First-principles data

[HSE06 hybrid DFT] SiO2/Si(001) interface, Si atom (bonded to 3 O at 1.64 to 1.69 Å and 1 S at 2.00 Å; bonded to the added S; 3.1 Å into the amorphous SiO2 from the interface) at a Si dangling bond (backed by three O) with added S (charge -1; 2.9 Å into the amorphous SiO2 from the interface) in a stack (remark: one small model of the interface): intrinsic-atomic-orbital (IAO) charge of Si (ground state) = 1.46 e
[HSE06 hybrid DFT] HfO2/SiO2 on a (001)-oriented silicon substrate, Si atom (bonded to 3 O at 1.61 to 1.63 Å and 1 Si at 2.38 Å; 1.3 Å from the defect's centre; 2.3 Å into the amorphous SiO2 from the SiO2/HfO2 interface nearest the channel's upper face) at an O vacancy (charge 0; 2.1 Å into the amorphous SiO2 from the SiO2/HfO2 interface nearest the channel's upper face) in a stack (remark: one small model of the interface): intrinsic-atomic-orbital (IAO) charge of Si (ground state) = 1.43 e
[HSE06 hybrid DFT] SiO2 on 4H-SiC(11-20), Si atom (bonded to 2 O at 1.64 Å, 1 C at 2.01 Å and 1 Si at 2.48 Å; 1.6 Å from the defect's centre; 1.3 Å into the amorphous SiO2 from the interface) at an O vacancy (charge 0; 1.7 Å into the amorphous SiO2 from the interface) in a stack (remark: one small model of the interface): intrinsic-atomic-orbital (IAO) charge of Si (ground state) = 1.24 e